V_N near the Si₃N₄/GaN interface on the polar faces of GaN, interface 2: N-polar GaN(0001̄) against Si₃N₄, site 0.8 Å into GaN with 3 Ga and 1 Si neighbours by r2SCAN meta-GGA (remark: one site in one model; not converged with the cell's size; the same calculation in HSE06 missed its lab check) → effective Hubbard correlation energy U of the defect at charge 0 -0.69 eV, effective Hubbard correlation energy U of the defect at charge -1 1.13 eV, effective Hubbard correlation energy U of the defect at charge -2 0.25 eV
interstitial O near the interface in model 2 of a-SiO₂ on a-InGaZnO₄, depth of 5.2 Å in amorphous InGaZnO₄ from interface 2, 1 O neighbor(s) in charge state +2, 1 Si and 2 Zn neighbor(s) in charge state -2 by TASK (remark: one site in one model; the defect moves or rebonds away from this site; its depth differs with its charge; the same calculation in HSE06 missed its lab check) → effective Hubbard correlation energy U of the defect at charge +1 0.24 eV, effective Hubbard correlation energy U of the defect at charge 0 0.07 eV, effective Hubbard correlation energy U of the defect at charge -1 0.06 eV
interstitial O in amorphous In-Ga-Zn oxide (In:Ga:Zn = 1:1:2), at a site where it rests at charge 0 as a peroxide ion, with O bonded to Ga at 1.89 Å, Ga at 1.97 Å, and O bonded to Zn at 2.10 Å, In at 2.14 Å by HSE06 (relaxed in HSE06) (remark: a learned potential made the glass; not checked against measurements, and a related check on crystals missed; one site in one model; includes a lasting rearrangement of the glass; a lower form of another sort isn't counted) → effective electron–electron correlation energy U -1.00 eV
Si vacancy (V_Si) near the SiO₂/4H-SiC(11̄00) interface, 3.8 Å inside the 4H-SiC as measured from interface 2, site with 4 bonds to C by r2SCAN meta-GGA (remark: one site in one model; the same calculation in HSE06 missed its lab check) → effective Hubbard correlation energy U of the defect at charge -2 0.50 eV, effective Hubbard correlation energy U of the defect at charge -3 0.45 eV